First-principles data

Task: estimate the r²SCAN with half a core hole result for an O atom (neighbours Ga at 1.90 Å (which has 4 O), Ga at 1.96 Å (3 O), Ga at 1.99 Å (4 O); 2.03 Å from the defect) at an O vacancy (charge 0; the missing O was bonded to 2 Ga and 1 Zn; nearest metals Ga at 1.7 Å, Ga at 1.8 Å, Zn at 1.9 Å, Zn at 2.9 Å and Zn at 3.6 Å) in low-density non-crystalline InGaZnO4 (mass density 5.24 g/cm³) (broadening = 1 eV, energy calibrated to expt. ZnO peak) (remark: not checked against measurements; a learned potential made the glass).
Answer: peak cross-section of the O K-edge absorption (1st of 4 peaks) 1.24 Mb, peak cross-section of the O K-edge absorption (2nd of 4 peaks) 1.10 Mb, peak cross-section of the O K-edge absorption (3rd of 4 peaks) 0.44 Mb and peak cross-section of the O K-edge absorption (4th of 4 peaks) 0.48 Mb